Q: What does DFT (PBEsol) give for scandium aluminate (C2/m) (remark: doubtful: it includes the strain energy of another functional's geometry)?
A: The formation energy from the elements is -3.27 eV per atom.

Q: What does MACE-MPA-0 (machine-learned potential) give for ZrSn₃O₈ (I4̄2m)?
A: The formation energy from the elements is -2.12 eV per atom.

Task: estimate the DFT (PBE) result for zinc-blende aluminum phosphide.
Answer: formation energy from the elements -0.63 eV per atom
Measurements on it find a formation enthalpy of -39.3 kcal/mol, or -0.852 eV/atom (298 K).

Task: estimate the DFT (PBEsol) result for a 2D sheet of TiSnS₄ (remark: doubtful: it includes the strain energy of another functional's geometry).
Answer: formation energy from the elements -0.81 eV per atom

Task: estimate the DFT (PBE) result for CaZn₂Sb₂ (P3̄m1) (remark: doubtful: it includes the strain energy of another functional's geometry).
Answer: formation energy from the elements -0.44 eV per atom

Q: What does MACE-MPA-0 (machine-learned potential) give for SnGe2SiO8 (Pmmn)?
A: The formation energy from the elements is -1.98 eV per atom.

Task: estimate the PET-MAD-S 1.6 (machine-learned potential) result for VNbSe5 (P2/m).
Answer: formation energy from the elements -0.43 eV per atom

Q: What does rev-vdW-DF2 give for HfSnSe₃Te (P3m1) (remark: doubtful: it includes the strain energy of another functional's geometry)?
A: The formation energy from the elements is -0.70 eV per atom.